First-principles data

With ωB97X-D3(BJ), we obtain for the gas-phase reaction HfCpCl3 + cyclo[OSiH2OSiH2OSiH2OSiH2] → Hf(OSiH2OSiH2OSiH2OSiH2(cyclo[CHCHCHCHCH]))Cl3 (second reactant: a molecular model of a siloxane ring of four Si; surface modeled: silica) (remark: another of the model's groups binds in the highest saddle, which may lie too low) a zero-point vibrational energy contribution to the enthalpy of activation from separated reactants along the singlet path of 2.5 kJ mol⁻¹.